Calculated properties

With r2SCAN, with independent particles, we obtain for BaAuSb (P63/mmc) a film's extinction coefficient k at 365 nm of 1.78 and a film's refractive index n at 365 nm of 2.55.

Calculations on Zr4Zn2O (C2/m) with r2SCAN yield a formation energy of -1.0 eV/atom.

Calculations on Ta3VS6 (P6322) with r2SCAN+rVV10 (remark: the magnetic order is undecided) yield a largest atomic moment of 1.80 μB, a magnetisation of 0.00 T, a size of the spin polarisation at Fermi level of 0.00 % and a lead of parallel spins over the best other order of -4 meV per magnetic atom.

With isotropic Eliashberg theory in r2SCAN, we obtain for Ti4BN2 (Cmcm) (spin-orbit: if heavy) a superconducting temperature by isotropic Eliashberg theory of 0.7 K.

Calculations on LiC2O2 (C2/m) with the Bethe-Salpeter equation for an X-ray absorption spectrum (on r2SCAN's bands) yield a cross-section at the first peak of the C K edge by the Bethe-Salpeter equation of 5.70 Mb.

With r2SCAN, we obtain for the (001) MnFe8 surface (I4/mmm) a surface energy of 2.3 J/m2.

Calculations on Rb2GeS3 (C2/m) with Meep, on r2SCAN with the gap of HSE06 yield an efficiency of a flat lens's zone at 532 nm of 24.7 %.

Calculations on Zr2CdTl (P4/mmm) with r2SCAN yield a formation energy of -0.2 eV/atom.